Calculated properties

With r²SCAN, we obtain for the barium iron niobium oxide Ba3FeNb2O9 (P-3m1) a density of states within about 0.4 eV of the Fermi energy of 0.131 states/eV per atom, a near-EF spin polarization of -98.00 %, an elastic stiffness c11 of 195.4 GPa, an elastic stiffness c12 of 125.1 GPa, an elastic stiffness c13 of 116.9 GPa and an elastic stiffness c33 of 271.5 GPa.

Calculations on IrCo3Ni (Cm) with HSEsol yield a calculated band gap of 0.0 eV.

Calculations on the (001) facet of cobalt monogermanide (CoGe) (Pnma) (film thickness 12.1 Å) with HISS (remark: doubtful: it includes the strain energy of another functional's geometry) yield a γ_surf of 2.0 J/m².

Calculations on the (110) surface of CsLiPbSe2 (C2/m) (8.6 Å film) with HSE03+SOC yield a calculated band gap of 2.2 eV.

Calculations on the (110) facet of intermetallic Mn2Fe3Pt2Ni3 (P4mm) (film thickness 3.7 Å) with HSE06 (remark: not the ground state) yield a density of states within about 0.2 eV of the Fermi energy of 0.212 states/eV per atom and a largest atomic spin magnetic moment of 4.528 μ_B.

With HSE06, we obtain for a neutral Sr vacancy (VSr) in intermetallic BaSrZnAl (R3m) (calculated in a cell of 28 atoms) a density of states within about 0.4 eV of the Fermi energy of 0.805 states/eV per atom.

Calculations on the (100) surface of ZrNb2VN4 (Imm2) (5.9 Å film) with HSE06 yield a WF of 3.6 eV.

Calculations on the (100) facet of platinum tin antimonide Pt7SnSb2 (I4/mmm) (film thickness 7.9 Å) with r2SCAN+SOC yield a density of states within about 0.2 eV of the Fermi energy of 0.466 states/eV per atom.

Calculations on O-site P (P_O) (next to 3 V) in calcium vanadium oxide CaV2O5 (P21/m) (1 of 20 replaced) with HSE06 yield a substitution energy of 6.9 eV.

Calculations on In2AlSb3 (Pmmn) with r²SCAN (remark: doubtful: it includes the strain energy of another functional's geometry) yield a ΔEf of 0.0 eV atom⁻¹.

With r2SCAN+SOC, we obtain for ScZrP2 (R-3m) a density of states within about 0.4 eV of the Fermi energy of 0.353 states/eV per atom.

Calculations on Sc-site W (WSc) (5-fold site) in intermetallic Sc8Ru2Al (Cm) (1 of 24 replaced) with PBEsol yield a substitution energy of 1.8 eV.